Simulation summary

Compound & Space group & Functional & Remark & Result \\
\hline
rhombohedral copper tantalum oxide CuTaO3 & #167 & r²SCAN+U & - & energy above competing phases 47 meV/atom \\
MnV5O12 & Pm & r²SCAN+U & - & energy above competing phases 38 meV/atom \\
monoclinic La2Si2As2P3H & #4 & r2SCAN meta-GGA & - & energy above competing phases 12 meV/atom \\
monoclinic rubidium tin oxide Rb6Sn2O7 & #4 & r2SCAN meta-GGA & - & energy above competing phases 25 meV/atom \\
rhombohedral CaY4ReIr2AlH24 & #160 & r2SCAN meta-GGA & - & energy above competing phases 14 meV/atom; cohesive energy 3.57 eV/atom \\
tetragonal barium rhodium antimonide BaRh2Sb2 & #139 & r2SCAN meta-GGA & - & energy above competing phases 48 meV/atom; states at Fermi level 0.75 per eV per atom \\
CaP3NOF18 & P1 & r²SCAN+rVV10 & - & energy above competing phases 8 meV/atom \\
Cu2Ta4O11 & C2/c & r²SCAN+U & - & energy above competing phases 21 meV/atom \\
rhombohedral mercury nickel manganese oxide HgNiMn2O6 & #148 & r²SCAN+U & - & energy above competing phases 33 meV/atom \\
PdAuH & R3m & r2SCAN meta-GGA & with spin-orbit coupling & energy above competing phases 45 meV/atom \\
rhombohedral beryllium aluminum carbide BeAl2C2 & #160 & r2SCAN meta-GGA & - & energy above competing phases 47 meV/atom \\
rhombohedral BeAlAsTe & #160 & r2SCAN meta-GGA & - & energy above competing phases 18 meV/atom \\
rhombohedral bismuth tantalum sulfide BiTa3S6 & #167 & HSE06 hybrid DFT & with spin-orbit coupling & energy above competing phases 35 meV/atom \\
wurtzite silver(I) bromide & - & r2SCAN meta-GGA & - & energy above competing phases 30 meV/atom \\
rhombohedral ordered Ga0.5Al0.5GeSi2Te & #160 & r²SCAN+rVV10 & - & energy above competing phases 29 meV/atom \\
GeSi7C8 & Pmm2 & r2SCAN meta-GGA & - & energy above competing phases 51 meV/atom \\
rhombohedral aluminum tin niobium oxide AlSn2NbO6 & #146 & r2SCAN meta-GGA & with spin-orbit coupling & energy above competing phases 52 meV/atom \\
orthorhombic LiZnInAsP & #25 & r2SCAN meta-GGA & - & energy above competing phases 64 meV/atom \\
LiVS2 & C2/m & r2SCAN meta-GGA & - & energy above competing phases -32 meV/atom \\
monoclinic K5V10O27F & #6 & r2SCAN meta-GGA & - & energy above competing phases 11 meV/atom \\
hexagonal ordered Ta0.5Nb0.5C & #194 & r2SCAN meta-GGA & - & energy above competing phases -12 meV/atom; states at Fermi level 0.17 per eV per atom \\
orthorhombic zirconium tin oxide ZrSn2O6 & #58 & r2SCAN meta-GGA & - & energy above competing phases 27 meV/atom \\
tetragonal platinum selenide PtSe & #131 & r²SCAN+D4 & with spin-orbit coupling & energy above competing phases 43 meV/atom \\
Pt2VO6 & C2/m & r²SCAN+U & - & energy above competing phases 35 meV/atom \\